We ran PBEsol at r2SCAN's lattice on C on O's site next to Ti on Hf's site in HfZrO4 in Pc (polar orthorhombic phase, Hf and Zr in alternate (001) planes, charge -2, at a 4-fold site of O, C1 symmetry) and found that its bond length C-Ti (at the defect) is 1.886 Å.